Relaxed structures from a DFT study of these cases:
- C on O's site with added H near the interface of amorphous HfO2 on amorphous InGa3Zn2O8
- C on O's site near the interface of amorphous HfO2 on amorphous InGa3Zn2O8

They can include metastable forms and reference structures, such as a clean host or a free molecule. Learned potentials proposed many of the starting structures, and made any amorphous part.

A periodic cell (CGa30HHf40In10O159Zn20, charge +7), relaxed in r2SCAN:
261
Lattice="11 0 0 0 11 0 0 0 25.96" pbc="T T T"
Ga 0.907 4.914 0.231
O 0.612 1.392 0.485
Ga 1.877 9.344 0.544
O 4.442 10.952 0.623
O 4.579 5.705 0.712
O 0.751 7.917 0.656
Zn 4.896 1.864 0.934
O 10.273 5.82 0.917
O 3.53 8.462 0.898
In 9.662 2.445 1.001
O 7.781 9.841 1.382
Zn 7.34 0.793 1.745
O 1.854 5.619 1.699
O 7.35 5.926 1.664
Zn 7.175 7.94 1.772
In 9.87 9.893 1.89
O 1.048 10.334 1.915
O 3.26 1.988 2.049
Zn 5.801 4.625 2.014
O 6.255 2.678 2.127
Ga 4.614 9.767 2.067
Ga 1.469 1.364 2.157
Zn 2.783 3.879 2.268
Ga 0.429 6.926 2.29
In 3.457 6.837 2.441
O 9.514 7.847 2.363
O 9.379 0.897 2.459
O 8.944 3.646 2.541
Ga 9.029 5.491 2.538
O 0.906 3.181 2.567
O 5.349 8.082 2.779
O 5.873 0.08 2.952
O 1.692 7.928 3.22
O 4.227 4.826 3.276
O 3.443 10.204 3.425
Zn 4.15 1.065 3.612
Zn 7.544 2.886 3.608
O 10.676 5.776 3.576
Ga 1.607 9.763 3.693
O 1.245 0.79 4.005
Ga 0.495 4.21 4.053
O 8.223 6.1 4.21
O 10.313 9.774 4.198
Ga 6.848 10.618 4.413
In 10.148 0.981 4.466
In 9.177 7.947 4.482
Ga 5.585 7.836 4.626
O 3.701 6.965 4.673
O 7.208 8.862 4.653
O 8.066 1.015 4.885
O 3.752 2.073 5.149
O 10.455 3.072 5.102
Ga 3.748 5.089 5.063
O 6.808 3.594 5.194
O 1.922 4.727 5.189
Ga 7.412 5.256 5.588
O 1.769 9.503 5.578
O 5.974 6.389 5.695
O 5.931 0.203 5.923
In 1.996 1.308 5.943
Ga 2.839 8.086 5.85
Zn 5.199 2.863 6.065
O 4.636 8.704 6.264
Zn 10.954 9.532 6.298
O 10.889 0.53 6.502
O 9.888 7.916 6.454
Ga 7.48 1.063 6.66
O 4.264 4.503 6.782
Ga 10.63 3.407 6.89
Ga 4.752 10.377 7.025
Zn 1.772 5.287 7.093
O 8.242 5.271 7.293
O 2.218 7.23 7.346
Zn 5.663 7.296 7.332
O 3.133 0.173 7.38
O 1.297 2.714 7.351
O 6.409 2.259 7.54
O 10.886 5.115 7.489
Ga 9.671 6.504 7.58
O 9.324 2.442 7.79
O 8.413 10.871 7.751
Ga 10.058 0.724 8.232
O 7.299 7.769 8.254
In 7.709 3.588 8.526
O 0.296 10.095 8.559
O 5.747 10.363 8.601
Ga 4.449 4.587 8.663
Ga 7.441 9.531 8.706
Ga 2.157 10.469 8.762
O 4.654 6.66 8.909
Zn 2.188 2.736 8.975
O 2.586 5.028 9.008
Ga 2.933 7.34 9.037
Zn 5.618 1.372 9.172
O 4.154 2.776 9.289
O 10.238 7.208 9.294
O 6.207 4.686 9.446
O 3.293 9.172 9.43
Ga 10.451 8.987 9.757
O 1.976 0.82 9.957
In 6.53 6.695 9.995
O 7.306 2.119 10.101
O 8.749 9.637 10.071
O 10.045 1.269 10.352
O 1.806 7.054 10.488
Ga 4.746 9.741 10.569
Ga 1.7 5.136 10.655
O 6.322 8.751 10.695
O 5.052 0.515 10.894
O 1.798 3.233 10.921
Ga 9.892 6.392 10.947
O 10.803 4.811 11.04
Ga 8.353 1.028 11.196
In 3.463 1.771 11.226
O 8.241 7.01 11.202
Zn 0.832 0.196 11.398
O 0.344 9.333 11.381
Zn 6.256 2.986 11.584
Ga 7.932 8.869 11.684
In 10.827 2.814 11.759
O 7.275 4.63 12.089
Ga 1.348 7.905 12.069
O 5.723 6.254 12.177
O 4.161 9.04 12.212
O 4.479 3.208 12.397
O 8.35 10.589 12.427
O 2.159 5.599 12.547
O 10.769 6.952 12.542
O 2.525 0.588 12.723
O 7.478 1.893 12.684
C 6.598 5.487 12.663
O 10.945 1.121 12.97
Ga 3.096 4.109 13.141
Zn 5.582 8.191 13.109
O 7.484 8.354 13.433
O 9.8 3.873 13.512
O 1.468 3.311 13.599
Hf 0.264 5.237 13.588
Zn 3.251 9.957 13.562
Zn 9.92 10.533 13.59
O 2.069 8.231 13.737
O 6.84 5.571 14.012
Hf 7.234 0.777 14.312
Hf 1.598 1.298 14.394
H 6.2 6.203 14.446
O 3.966 5.015 14.56
Zn 8.594 7.422 14.582
Hf 3.068 6.905 14.851
O 4.99 7.594 14.909
O 9.77 5.96 14.98
O 5.721 1.911 15.088
O 5.814 10.382 15.075
O 0.278 10.696 15.062
Hf 8.621 4.152 15.214
O 1.36 5.712 15.229
O 8.666 10.646 15.178
O 8.473 2.174 15.328
O 2.778 10.644 15.357
O 3.208 2.254 15.479
Hf 4.973 3.661 15.62
O 0.566 2.099 16.031
Hf 4.509 0.532 16.317
Hf 9.86 0.951 16.265
O 6.791 4.518 16.288
O 7.769 7.552 16.348
Hf 6.092 8.786 16.369
O 2.545 7.815 16.538
Hf 1.165 9.44 16.476
O 10.682 7.911 16.696
Hf 0.052 5.902 16.804
O 9.76 4.285 16.854
Hf 2.096 2.767 17.27
O 4.197 3.746 17.37
O 4.614 9.733 17.376
O 5.324 7.271 17.634
O 10.291 10.346 17.555
O 5.925 1.148 17.689
O 1.469 4.591 17.798
Hf 6.701 5.878 17.892
Hf 9.012 8.531 17.877
O 7.322 9.68 17.898
O 3.422 1.404 17.983
O 9.433 1.79 18.022
O 2.066 10.039 18.035
Hf 3.497 8.143 18.452
O 0.954 1.879 18.71
O 10.683 5.799 18.823
O 8.171 6.838 18.772
Hf 5.237 2.742 18.948
Hf 10.33 3.543 18.896
O 1.605 7.675 19.15
O 5.95 4.722 19.232
Hf 6.585 0.078 19.413
Hf 10.191 0.43 19.384
O 3.661 6.288 19.46
Hf 2.767 0.34 19.591
O 10.016 8.432 19.585
O 7.006 2.123 19.849
O 8.758 4.373 19.776
Hf 1.68 5.72 19.857
O 3.627 9.459 20.021
O 4.751 0.957 20.11
O 8.478 10.778 20.161
O 0.854 10.726 20.299
O 0.688 3.978 20.395
Hf 9.413 6.306 20.43
O 4.13 3.396 20.463
O 9.93 2.095 20.566
Hf 0.75 8.717 20.718
O 6.257 9.774 20.998
Hf 4.629 5.298 21.133
O 2.415 1.603 21.207
O 0.307 6.717 21.303
Hf 7.795 3.305 21.36
O 8.183 7.579 21.399
Hf 0.632 2.331 21.655
O 2.605 5.611 21.666
O 6.571 4.873 21.804
O 5.296 7.137 21.93
Hf 4.455 9.032 21.921
Hf 8.149 9.551 21.907
O 2.345 8.409 22.045
O 10.274 9.478 21.999
Hf 4.276 2.037 22.121
O 9.018 5.216 22.185
O 6.303 2.195 22.488
O 4.237 10.961 22.529
O 4.235 4.027 22.889
Hf 7.206 6.555 22.887
O 8.765 2.735 23.053
Hf 1.708 6.74 23.112
O 0.594 3.506 23.214
O 0.453 0.966 23.303
O 7.243 8.607 23.508
O 8.702 10.722 23.534
Hf 10.714 10.17 23.831
O 0.392 8.213 23.923
Hf 9.692 4.371 23.957
O 4.3 8.895 24.026
O 3.25 1.751 24.072
Hf 7.172 2.115 24.404
O 3.194 6.332 24.372
O 0.38 5.787 24.49
O 5.89 5.913 24.456
O 8.671 6.327 24.483
O 6.124 0.255 24.604
Hf 3.968 10.847 24.574
Hf 1.337 2.186 24.761
Hf 4.2 4.447 24.815
O 1.939 10.363 24.98
O 8.159 3.788 25.233
Hf 7.538 9.923 25.186
O 5.508 2.976 25.346
Hf 4.708 7.429 25.375
Hf 10.258 7.354 25.377
O 9.663 9.37 25.523
O 10.767 3.508 25.56
O 2.405 3.829 25.61
Zn 7.336 5.442 25.777
O 8.206 1.123 25.913
O 6.378 8.332 25.932

A periodic cell (CGa30HHf40In10O159Zn20, charge +7), relaxed in HSE06:
261
Lattice="11 0 0 0 11 0 0 0 25.96" pbc="T T T"
Ga 0.917 4.869 0.238
O 0.621 1.371 0.486
Ga 1.896 9.311 0.57
O 0.68 7.955 0.738
O 4.473 10.918 0.667
O 4.58 5.685 0.774
O 3.538 8.423 0.945
Zn 4.898 1.837 0.996
In 9.661 2.416 1.022
O 10.306 5.81 0.951
O 7.745 9.889 1.343
O 1.896 5.606 1.682
O 7.312 5.834 1.72
Zn 7.332 0.771 1.768
Zn 7.221 7.923 1.784
In 9.844 9.836 1.835
O 1.064 10.328 1.899
Ga 1.48 1.33 2.147
O 3.274 1.95 2.123
Zn 5.771 4.587 2.079
Ga 4.636 9.768 2.131
O 6.275 2.652 2.186
Zn 2.817 3.856 2.309
Ga 0.52 6.835 2.269
O 9.238 7.798 2.332
O 9.402 0.851 2.44
O 0.942 3.178 2.51
In 3.502 6.822 2.479
O 9.006 3.643 2.584
Ga 9 5.506 2.56
O 5.409 8.096 2.802
O 5.863 0.063 3.058
O 1.691 7.875 3.26
O 4.17 4.818 3.394
O 3.413 10.14 3.459
Zn 7.601 2.842 3.633
O 10.669 5.795 3.562
Zn 4.08 1.008 3.714
Ga 1.527 9.718 3.668
O 1.231 0.774 3.995
Ga 0.443 4.169 3.958
O 10.388 9.682 4.034
O 8.294 6.028 4.335
In 10.17 0.854 4.432
In 9.216 7.932 4.449
Ga 6.88 10.67 4.516
Ga 5.67 7.864 4.629
O 3.74 7.03 4.682
O 7.291 8.909 4.737
O 8.135 1.051 4.856
O 10.55 2.989 5.053
O 1.756 4.917 5.156
Ga 3.607 5.188 5.167
O 3.62 1.968 5.296
O 6.846 3.45 5.303
Ga 7.343 5.171 5.614
O 1.815 9.593 5.572
O 5.989 6.398 5.667
Ga 3.044 8.297 5.801
O 6.003 0.416 5.972
In 1.92 1.052 6.01
Zn 5.102 2.824 6.145
O 4.811 8.81 6.212
Zn 0.923 6.234 6.343
O 10.266 7.662 6.294
O 10.886 0.303 6.501
Ga 7.577 1.454 6.623
Zn 0.141 9.364 6.593
Ga 10.555 3.552 6.777
O 4.213 4.496 6.793
Ga 4.906 10.451 7.042
O 2.32 7.357 7.233
Zn 6.193 7.323 7.315
O 9.081 2.573 7.435
O 10.635 5.241 7.36
O 7.918 5.401 7.424
O 3.222 0.086 7.467
O 0.795 2.374 7.579
Ga 9.309 6.697 7.613
O 8.465 0.14 7.721
O 6.354 2.372 7.707
O 7.849 8.039 7.967
Ga 10.124 1.058 8.059
Ga 7.628 9.744 8.547
Ga 4.358 4.604 8.645
O 0.641 9.603 8.595
O 5.864 10.308 8.604
In 7.718 3.66 8.725
O 4.994 6.713 8.669
Ga 3.24 7.311 8.819
Zn 2.051 2.749 8.872
Ga 2.309 10.373 8.874
Zn 5.56 1.368 9.187
O 3.94 2.833 9.204
O 10.152 7.092 9.283
O 2.92 5.608 9.512
O 3.38 9.015 9.57
O 5.981 4.543 9.698
O 1.851 0.797 9.919
Ga 0.164 8.479 9.922
O 9.985 1.289 9.989
O 9.153 4.178 10.135
O 8.324 10.03 10.292
O 7.123 2.151 10.37
In 6.28 6.46 10.356
Ga 9.609 5.884 10.58
O 4.767 0.482 10.709
O 1.636 3.482 10.674
O 6.163 8.451 10.749
Ga 4.765 9.665 10.712
Ga 8.317 0.836 10.823
Ga 1.77 5.483 10.937
O 1.394 7.435 10.864
In 10.648 3.035 11.144
O 8.195 6.879 11.091
In 3.261 1.815 11.159
Zn 0.658 0.292 11.357
Zn 5.942 3.375 11.38
Ga 7.887 8.674 11.466
O 10.985 5.2 11.603
O 10.946 9.494 11.595
O 4.263 3.19 12.313
O 6.252 5.258 12.288
Ga 0.887 8.144 12.543
O 4.427 9.262 12.486
O 8.104 0.642 12.647
O 2.353 0.615 12.664
O 10.809 1.524 12.704
O 2.322 5.824 12.743
Ga 3.133 4.219 13.284
O 10.547 7.186 13.29
O 7.792 8.788 13.258
C 6.867 5.013 13.369
H 9.96 2.872 13.525
Zn 9.84 10.856 13.467
O 1.485 3.458 13.58
O 9.73 3.814 13.644
Zn 5.877 8.731 13.562
Zn 3.185 10.085 13.58
Hf 0.256 5.284 13.726
O 6.728 3.833 13.902
O 7.642 5.789 13.984
O 2.019 8.455 13.955
Hf 1.614 1.507 14.338
Zn 8.852 7.52 14.389
Hf 7.288 0.75 14.479
O 4.11 5.086 14.607
Hf 3.143 6.977 14.843
O 0.313 10.886 14.882
O 4.997 7.764 15.009
O 5.665 1.792 15.146
O 9.89 5.765 15.221
O 5.958 10.307 15.16
O 8.755 10.689 15.229
O 1.477 5.743 15.313
O 8.496 2.192 15.363
O 3.209 2.423 15.402
Hf 8.554 4.222 15.422
O 2.811 10.8 15.382
Hf 5.099 3.657 15.588
O 0.607 2.226 16.006
O 7.947 7.768 16.172
Hf 9.956 1.021 16.28
Hf 4.542 0.496 16.403
Hf 1.24 9.492 16.36
O 6.811 4.592 16.482
Hf 6.176 8.733 16.52
O 2.645 7.868 16.56
O 10.839 7.89 16.701
Hf 0.131 5.859 16.897
O 9.789 4.196 17.062
Hf 2.187 2.852 17.248
O 4.303 3.732 17.364
O 10.433 10.359 17.401
O 4.701 9.761 17.506
O 5.984 1.159 17.731
O 5.422 7.271 17.765
Hf 9.137 8.556 17.763
O 3.467 1.427 17.945
O 1.589 4.645 17.882
O 7.442 9.693 17.966
O 2.098 10.022 17.991
O 9.453 1.649 18.089
Hf 6.745 5.853 18.084
Hf 3.482 8.147 18.487
O 1.061 1.912 18.661
O 8.337 6.864 18.718
O 10.725 5.796 18.913
Hf 5.234 2.729 18.976
Hf 10.338 3.401 18.963
O 1.602 7.653 19.182
Hf 6.58 0.065 19.448
Hf 10.156 0.192 19.397
O 5.949 4.72 19.381
Hf 2.74 0.37 19.549
O 3.661 6.302 19.527
O 10.084 8.915 19.502
O 8.754 4.312 19.834
O 6.973 2.126 19.9
Hf 1.674 5.693 19.895
O 4.725 0.937 20.107
O 3.525 9.461 20.076
O 0.891 10.766 20.345
O 8.407 10.853 20.307
O 10.004 1.949 20.544
O 4.12 3.382 20.495
O 0.658 3.945 20.461
Hf 9.434 6.186 20.488
Hf 0.821 8.746 20.727
O 6.236 9.71 20.995
O 2.43 1.587 21.221
Hf 4.606 5.279 21.192
O 0.28 6.763 21.307
Hf 7.734 3.287 21.414
O 8.218 7.527 21.382
Hf 0.629 2.247 21.668
O 2.577 5.595 21.719
O 6.548 4.858 21.888
Hf 4.453 9.026 21.939
Hf 8.165 9.506 21.899
O 5.292 7.119 21.966
O 10.303 9.445 22.02
Hf 4.255 2.011 22.143
O 2.344 8.398 22.113
O 9.003 5.177 22.232
O 6.275 2.185 22.536
O 4.257 10.942 22.569
O 4.207 3.996 22.929
Hf 7.193 6.553 22.914
O 8.739 2.701 23.075
O 0.546 3.436 23.243
Hf 1.71 6.735 23.154
O 0.476 0.909 23.334
O 7.231 8.58 23.495
O 8.713 10.651 23.55
Hf 10.711 10.131 23.849
Hf 9.687 4.32 23.98
O 0.391 8.183 23.982
O 3.242 1.715 24.097
O 4.334 8.878 24.061
Hf 7.151 2.116 24.446
O 3.189 6.325 24.425
O 0.376 5.756 24.515
O 5.874 5.889 24.491
O 8.663 6.312 24.516
O 6.132 0.247 24.639
Hf 3.982 10.826 24.606
Hf 1.332 2.167 24.768
Hf 4.199 4.436 24.843
O 1.981 10.31 25.012
O 8.146 3.784 25.243
Hf 7.53 9.898 25.183
O 5.488 2.964 25.407
Hf 10.245 7.312 25.403
Hf 4.719 7.416 25.411
O 10.756 3.487 25.598
O 2.407 3.799 25.625
O 9.649 9.334 25.55
Zn 7.324 5.429 25.811
O 8.218 1.148 25.92
O 6.427 8.26 25.94

A periodic cell (CGa30HHf40In10O159Zn20, charge +5), relaxed in HSE06:
261
Lattice="11 0 0 0 11 0 0 0 25.96" pbc="T T T"
Ga 0.897 4.92 0.196
O 0.625 1.43 0.531
Ga 1.855 9.363 0.594
O 4.564 5.731 0.717
O 0.662 7.985 0.722
O 4.451 10.953 0.653
O 10.28 5.859 0.93
O 3.511 8.472 0.913
Zn 4.859 1.875 0.971
In 9.688 2.431 1.065
O 7.722 9.935 1.335
O 1.865 5.613 1.656
O 7.293 5.876 1.69
Zn 7.308 0.827 1.76
Zn 7.184 7.957 1.799
In 9.801 9.87 1.904
O 1.004 10.355 1.944
O 3.237 1.983 2.111
O 6.258 2.648 2.141
Zn 5.781 4.604 2.052
Ga 4.597 9.793 2.12
Ga 1.448 1.353 2.221
Zn 2.747 3.876 2.328
Ga 0.485 6.845 2.267
In 3.472 6.845 2.446
O 9.209 7.84 2.353
O 9.36 0.889 2.501
O 8.933 3.673 2.542
O 0.902 3.18 2.624
Ga 8.976 5.528 2.568
O 5.331 8.099 2.807
O 5.832 0.08 3.042
O 1.693 7.904 3.18
O 4.182 4.853 3.3
O 3.374 10.202 3.433
Zn 7.565 2.881 3.638
O 10.654 5.789 3.557
Zn 4.099 1.051 3.689
Ga 1.534 9.722 3.709
O 1.2 0.768 4.074
Ga 0.435 4.204 4.094
O 10.297 9.716 4.103
O 8.221 6.066 4.285
In 10.113 0.879 4.523
In 9.104 7.96 4.49
Ga 6.799 10.663 4.525
O 3.664 6.996 4.702
Ga 5.559 7.856 4.659
O 7.161 8.895 4.702
O 8.05 1.023 4.955
O 10.393 3.014 5.07
O 6.677 3.61 5.134
Ga 3.699 5.131 5.095
O 3.692 2.029 5.245
O 1.874 4.767 5.195
Ga 7.338 5.22 5.627
O 1.699 9.431 5.572
O 5.919 6.386 5.7
Ga 2.842 8.101 5.922
O 5.917 0.266 6.029
In 1.947 1.24 6.018
Zn 5.134 2.886 6.137
O 4.628 8.726 6.285
O 9.844 7.857 6.423
Zn 10.998 9.401 6.515
O 10.829 0.407 6.595
Ga 7.507 1.184 6.764
O 4.155 4.549 6.832
Ga 10.492 3.337 6.86
Zn 1.701 5.35 7.117
Ga 4.748 10.381 7.087
O 1.164 2.669 7.329
O 8.163 5.199 7.308
O 3.072 0.061 7.408
O 10.82 5.055 7.359
O 2.222 7.263 7.43
Zn 5.599 7.26 7.361
Ga 9.576 6.42 7.5
O 9.121 2.323 7.624
O 6.359 2.356 7.604
O 8.298 10.813 7.794
Ga 9.92 0.658 8.261
O 7.226 7.736 8.261
O 0.374 9.781 8.562
Ga 4.375 4.604 8.733
O 5.673 10.381 8.693
In 7.722 3.56 8.784
Ga 7.369 9.477 8.792
Ga 2.136 10.389 8.842
Zn 1.992 2.833 8.967
O 4.613 6.704 8.972
Zn 5.445 1.403 9.123
O 2.553 5.176 9.159
O 10.178 6.99 9.218
Ga 2.881 7.353 9.174
O 3.963 2.793 9.267
O 6.102 4.682 9.519
O 3.306 9.183 9.595
Ga 10.472 8.742 9.784
O 1.809 0.833 9.885
In 6.471 6.679 10.031
O 7.136 1.887 10.121
O 8.79 9.447 10.051
O 9.933 1.108 10.158
O 9.128 4.075 10.257
Ga 9.572 5.832 10.549
O 1.72 7.191 10.649
O 6.379 8.771 10.649
Ga 4.79 9.783 10.684
O 1.524 3.314 10.845
Ga 1.755 5.266 10.862
O 4.858 0.631 10.954
Ga 8.317 0.93 11.145
In 3.159 1.83 11.194
O 8.226 6.856 11.168
Zn 0.552 0.277 11.256
O 0.185 9.366 11.428
O 10.994 5.236 11.549
In 10.487 3.058 11.627
Zn 5.936 2.349 11.702
Ga 7.997 8.752 11.675
H 7.288 4.616 12.036
Ga 1.123 7.996 12.256
O 4.308 3.173 12.352
O 5.868 6.008 12.382
O 4.465 9.126 12.385
O 8.317 10.541 12.385
O 2.423 0.549 12.695
O 7.524 1.901 12.678
O 2.288 5.692 12.705
O 10.821 1.312 12.794
C 6.657 5.132 12.77
O 10.706 7.258 13.199
Ga 3.099 4.129 13.32
Zn 5.71 8.015 13.286
O 7.601 8.227 13.406
O 9.714 3.99 13.532
Zn 9.959 10.603 13.486
O 1.456 3.37 13.628
Zn 3.311 10.008 13.558
Hf 0.218 5.362 13.652
O 2.15 8.353 13.761
O 6.807 4.767 13.987
Hf 7.29 0.809 14.345
Hf 1.595 1.402 14.318
O 4.002 5.07 14.647
Zn 8.89 7.525 14.557
Hf 3.071 6.954 14.846
O 0.319 10.783 14.944
O 4.91 7.766 15.041
O 5.753 2.003 15.059
O 5.886 10.478 15.138
O 8.745 10.685 15.123
O 9.765 5.907 15.184
Hf 8.656 4.168 15.274
O 1.401 5.751 15.31
O 8.48 2.183 15.376
O 3.215 2.286 15.415
O 2.821 10.711 15.375
Hf 5.243 3.844 15.571
O 0.611 2.133 16.027
Hf 9.926 0.996 16.24
Hf 4.53 0.651 16.29
O 7.816 7.686 16.33
Hf 6.105 8.859 16.407
Hf 1.228 9.518 16.399
O 6.937 4.637 16.463
O 2.563 7.884 16.562
O 10.74 7.941 16.671
O 9.885 4.205 16.942
Hf 0.092 5.908 16.863
Hf 2.176 2.865 17.193
O 4.333 3.789 17.279
O 4.661 9.845 17.447
O 10.383 10.383 17.425
O 5.965 1.238 17.687
O 5.389 7.391 17.744
Hf 9.077 8.611 17.793
O 3.471 1.508 17.945
O 1.563 4.66 17.865
O 7.416 9.788 17.917
Hf 6.771 6.007 17.982
O 2.075 10.082 18.023
O 9.479 1.699 18.059
Hf 3.492 8.233 18.45
O 1.08 1.963 18.676
O 8.322 6.934 18.799
Hf 5.254 2.82 18.917
Hf 10.377 3.447 18.911
O 10.716 5.846 18.881
O 1.598 7.714 19.171
O 5.959 4.827 19.266
Hf 6.565 0.135 19.401
Hf 10.15 0.255 19.39
Hf 2.742 0.449 19.534
O 3.654 6.358 19.485
O 10.069 8.961 19.512
O 8.793 4.34 19.805
O 6.977 2.193 19.861
Hf 1.676 5.748 19.854
O 4.733 1.004 20.087
O 3.536 9.525 20.062
O 8.392 10.911 20.282
O 0.887 10.831 20.351
O 10.004 2.01 20.528
O 4.149 3.447 20.455
O 0.656 4.004 20.453
Hf 9.439 6.213 20.48
Hf 0.813 8.806 20.704
O 6.234 9.762 20.96
Hf 4.617 5.346 21.124
O 2.437 1.658 21.217
O 0.281 6.812 21.288
Hf 7.761 3.329 21.383
O 8.25 7.574 21.406
Hf 0.629 2.304 21.656
O 2.587 5.653 21.678
O 6.561 4.915 21.814
O 5.292 7.177 21.93
Hf 4.457 9.088 21.912
Hf 8.152 9.557 21.879
O 10.293 9.505 22.011
Hf 4.271 2.073 22.113
O 2.338 8.453 22.093
O 9.002 5.195 22.214
O 6.291 2.235 22.514
O 4.266 0.001 22.556
O 4.217 4.05 22.893
Hf 7.177 6.6 22.89
O 8.754 2.727 23.055
Hf 1.699 6.785 23.115
O 0.546 3.472 23.244
O 0.461 0.953 23.331
O 7.193 8.636 23.472
O 8.688 10.697 23.536
Hf 10.688 10.176 23.84
Hf 9.675 4.356 23.968
O 0.387 8.235 23.965
O 4.311 8.93 24.039
O 3.227 1.758 24.083
Hf 7.155 2.16 24.433
O 5.858 5.944 24.449
O 3.173 6.372 24.388
O 0.358 5.802 24.485
O 8.65 6.375 24.485
O 6.122 0.293 24.644
Hf 3.966 10.872 24.596
Hf 1.322 2.192 24.777
Hf 4.186 4.48 24.814
O 1.955 10.379 25.036
O 8.095 3.86 25.174
Hf 7.515 9.932 25.176
O 5.465 3.002 25.378
Hf 10.233 7.364 25.385
Hf 4.695 7.461 25.388
O 9.623 9.371 25.533
O 10.729 3.521 25.597
O 2.385 3.846 25.582
Zn 7.308 5.504 25.783
O 8.233 1.212 25.914
O 6.407 8.298 25.937
